Compound & Symmetry & Theory & Electron effective mass m* [mₑ] \\
\hline
GeNb$_{2}$O$_{6}$ & No. 160 & r2SCAN & 3.50 \\
C$_{33}$H$_{24}$N$_{4}$ & No. 1 & r2SCAN+rVV10 & 3.40 \\
C$_{30}$H$_{22}$N$_{2}$S$_{6}$ & No. 2 & r2SCAN+rVV10 & 1.60 \\
Rb$_{4}$PoO & No. 63 & r2SCAN+rVV10 & 0.28 \\